## Cs2Au2TeSe (C2/m), 2 + 2 superlattice
HSE06 hybrid DFT results
enthalpy of formation: -0.83 eV per atom

## ordered Ta0.5Nb0.5RuCoAl (No. 115), 2/2 superlattice
DFT (PBEsol) results
enthalpy of formation: -0.50 eV per atom